Calculated properties

* otherwise H-covered Si(001)-2×1, band of the Ge-Si stretch of SiH3 bonded to Ge (one mode per cell) at the reacting site after the step SiH4(g) → SiH3* + H* (at the two atoms of one dimer (bare Ge and bare Ge)), 2.4 nm² cell: GGA-PBEsol (remark: the product may have lower forms) mean length of the stretching bonds 2.374 Å